Calculated properties

Crystal & Space group & Method & Density of electronic states g(E) within roughly 0.2 eV on either side of the Fermi level [states/eV per atom] \\
\hline
SrIr$_{2}$Si$_{2}$ & I4/mmm, #139 & TASK & 0.224 \\